According to PBEsol ΔSCF on r²SCAN+rVV10 geometries, a Si atom (bonded to 3 O and C) of intact adsorbed SiPh(OMe)3 on am-Al2O3 with a surface OH concentration of 7.2 per nm² (coverage 0.45 × 10¹⁴ cm⁻²) (remark: not checked against measurements; one small patch, and a learned potential made the glass; the surface is metastable, as it has a lower form) has a shift of the Si 2p3/2 binding energy relative to Si bonded to 3 O and C in gaseous SiPh(OMe)3 of 0.64 eV.

At the r²SCAN ΔSCF on r²SCAN+rVV10 geometries level, a Si atom (bonded to 3 H and N; one of 3 alike) of intact adsorbed trisilylamine on bare (0001) face of beta-Si3N4 (coverage 0.67 × 10¹⁴ cm⁻²) (remark: not checked against measurements; the surface is metastable, as it has a lower form; at best metastable, as a reacted form is lower) shows a Si 2p3/2 photoelectron binding-energy shift ΔEb, taking Si bonded to 3 H and N in gaseous SiH3(NSi2H6) as zero of 0.55 eV, an initial-state Si 2p3/2 CLS vs. Si bonded to 3 H and N in gas-phase SiH3(NSi2H6) of 2.27 eV and a Si 2p3/2 core-level shift, final-state (screening) term, referenced to Si bound to 3 H and N in gaseous SiH3(NSi2H6) of -1.72 eV.

At the HSE06 ΔSCF on r²SCAN+rVV10 geometries level, a Si atom (bonded to N and 3 C; one of 2 alike) of intact adsorbed SiMe3(NHSiMe3) on pristine hexagonal La2O3(0001) (coverage 0.83 × 10¹⁴ cm⁻²) (remark: not checked against measurements; a little less sure, as it converged slowly) shows a Si 2p3/2 BE shift relative to Si bonded to N and 3 C in gaseous SiMe3(NHSiMe3) of -0.41 eV.

According to HSE06 ΔSCF on r²SCAN+rVV10 geometries, a Si atom (bonded to 4 F, and to O of the surface) of intact adsorbed SiF4 on amorphous HfO2 with 6.7 F per nm² (coverage 0.84 per nm²) (remark: not checked against measurements; one small patch, and a learned potential made the glass; the surface is metastable, as it has a lower form; a bond of the surface opens) has a ΔEB(Si 2p3/2) relative to Si bound to 4 F in SiF4(g) of -2.43 eV.

According to r²SCAN ΔSCF on r²SCAN+rVV10 geometries, a Si atom (in C4H13N2Si; bonded to H and 2 N, and to Ge of the surface) of the adsorbed product of the step SiH(NMe2)3 → SiH(NMe2)2* + NMe2* on bare Ge(100) slab with p(2×2) dimer buckling (coverage 0.78 × 10¹⁴ cm⁻²) (remark: not checked against measurements; the product may have lower forms) has a Si 2p3/2 core-level shift with respect to Si with H and 3 N neighbors in free SiH(NMe2)3 of -0.32 eV, an initial-state part of the Si 2p3/2 shift (relative to Si bonded to H and 3 N in gaseous SiH(NMe2)3) of 1.93 eV and a final-state (screening) part of the Si 2p3/2 shift (relative to Si bonded to H and 3 N in gaseous SiH(NMe2)3) of -2.25 eV.

At the PBEsol ΔSCF on r²SCAN+rVV10 geometries level, a Si atom (bonded to 2 H, and to 3 Co of the surface; one of 2 alike) of intact adsorbed Si2H6 on bare Co(0001) (coverage 1.19 per nm²) (remark: not checked against measurements; partly dissociated, with a bond stretched by over 18%; at best metastable, as a reacted form is lower) shows an EB(Si 2p3/2) + Φ(adsorbate-free surface) − EB(Si 2p3/2, Si bonded to 3 H and Si in Si2H6 gas) of -1.63 eV.

At the HSE06 ΔSCF on r²SCAN+rVV10 geometries level, a Si atom (in C8H21N2Si; bonded to H and 2 N, and to O and Cu of the surface) of reacted SiH2(NEt2)2 (split into C8H21N2Si (on Cu and O) and H (on Cu)) on bare Cu2O(111) surface (coverage 0.81 × 10¹⁴ cm⁻²) (remark: not checked against measurements; another termination may be more stable; the surface is metastable, as it has a lower form; includes a rearrangement of the slab; other products may be lower) shows a Si 2p3/2 BE shift relative to Si with 2 H and 2 N neighbors in free SiH2(NEt2)2 molecules of 0.83 eV.

According to PBEsol ΔSCF on r²SCAN+rVV10 geometries, a Si atom (in C2H6ClO3Si; bonded to O, C and Cl, and to O of the surface) of the adsorbed product of the step O-SiMe2Cl* + O3 → O-SiMeCl(OOOMe)* (earlier: SiMe2Cl2 binds at O-H and loses Cl as HCl) on silanol-terminated SiO2 (α-cristobalite, (101) face) with 4.9 single ≡Si–OH sites per nm² (coverage 0.61 × 10¹⁴ cm⁻²) (remark: not checked against measurements; the product may have lower forms) has a core-level Si 2p3/2 binding-energy shift (relative to Si bonded to 2 C and 2 Cl in gaseous SiMe2Cl2) of 0.02 eV.